compound  symmetry  system  observed  method  remark  ionization potential (IP) [eV]
tetragonal LaBiOSe<sub>2</sub>  P4/nmm, tetragonal  (1 0 1) facet, 7.9 Å thick  -  revPBE  -  4.11
orthorhombic In<sub>3</sub>AsSb<sub>2</sub>  Imm2, orthorhombic  (0 1 0) facet, 20.3 Å thick  -  PBEsol  -  4.57
BAl2P2As  Imm2  (100) surface, 7.3 Å film  -  PBE0@PBE  -  6.38
In2SeS  -  sheet  -  HSEsol  doubtful  6.82
GeSb<sub>2</sub>Se<sub>4</sub>  -  2D sheet  -  r²SCAN  doubtful  4.92
theta-Al2O3  C2/m  (100) surface, 22.9 Å film  -  r²SCAN  -  7.11
ZrGeO4  Cmmm  (100) surface, 6.5 Å film  -  PBEsol  -  7.96
rhombohedral BiAlO<sub>3</sub>  R3c, rhombohedral  (11-20) facet, 10.8 Å thick  -  HSE06@PBE  -  6.68
In4Se3  Pnnm  (110) surface, 9.3 Å film  -  PBE  -  4.47
InGa3As4  Cm  (010) surface, 4.1 Å film  -  PBE  -  5.37
monoclinic aluminium orthophosphate  P2<sub>1</sub>, monoclinic  (0 0 1) facet, 13.5 Å thick  -  LAK  -  8.27
lead monotelluride  -  slab model of the (010) surface, thickness ~8 Å, S replacing the outermost Te atoms  -  WC  -  4.79
Bi<sub>4</sub>Sb<sub>4</sub>SeS<sub>3</sub>Te<sub>8</sub>  -  2D sheet  -  HSEsol  doubtful  5.21
monoclinic lutetium orthoniobate  P2<sub>1</sub>, monoclinic  (0 0 1) facet, 10.7 Å thick  -  LAK  -  4.09
rhombohedral InAlSb<sub>2</sub>  R3m, rhombohedral  (11-20) facet, 11.2 Å thick  -  HSE06@PBE  -  4.95
zinc blende cadmium monosulfide  F-43m, cubic  (1 1 0) facet, 18.5 Å thick  CdS (phase not stated): ionisation energy 6.7 eV (single crystal, (110) face, 1x1 surface)  PBE  -  5.96
tetragonal zirconium(IV) oxide  -  (1 0 0) facet, 5.4 Å thick  -  LDA  -  5.07
rhombohedral YInSSe<sub>2</sub>  R3m, rhombohedral  2D sheet, number of layers: 1  -  PBE+D3(BJ)  doubtful  6.88
Al2GaP2As  P3m1  (11-20) surface, 3.9 Å film  -  PBE0@PBE  -  6.56
rhombohedral In<sub>2</sub>TeSe  R3m, rhombohedral  2D sheet, 2 ML  -  PBE+D3(BJ)  doubtful  5.07
hexagonal InGaSSe  P6<sub>3</sub>mc, hexagonal  2D sheet, 2 ML  -  PBE+D3(BJ)  -  5.88
rutile-type magnesium difluoride  -  (1 0 0) facet, 7.0 Å thick  -  PBEsol+D3  -  9.18
monoclinic Sn<sub>2</sub>Ge<sub>4</sub>Se<sub>3</sub>Te<sub>3</sub>  Cm, monoclinic  (0 1 0) facet, 18.8 Å thick  -  HSE06@PBE  -  4.56
Cd5Se4Te  I-4m2  (100) surface, 6.7 Å film  -  PBE  -  5.41
wurtzite magnesium telluride  -  (10-10) facet, 7.9 Å thick  -  LDA  -  6.03
rhombohedral Ti<sub>2</sub>Pt<sub>2</sub>GeSi  R3m, rhombohedral  (11-20) facet, 10.4 Å thick  -  r²SCAN  -  4.33
α-AlF3  R-3c  (10-10) surface, 7.1 Å film  -  HSE03  -  11.30
diamond cubic Si  Fd-3m  (001) surface, 9.5 Å film, hydrogen-capped  -  PBE  -  5.11
trigonal LaAgZnAs<sub>2</sub>  P3m1, trigonal  (11-20) facet, 8.6 Å thick  -  PBEsol  -  3.95
ilmenite-type LiNbO3  R-3  (0001) surface, 9.4 Å film  -  optB88-vdW  -  6.95
Bi<sub>3</sub>SbTe<sub>6</sub>  -  Va<sub>Te</sub><sup>0</sup> (site 1 of 6) in a sheet, simulation box of 20 atoms  -  PBEsol  -  4.88
zabuyelite (dilithium carbonate)  C2/c, monoclinic  (0 0 1) facet, 5.6 Å thick  -  optB88-vdW  -  6.44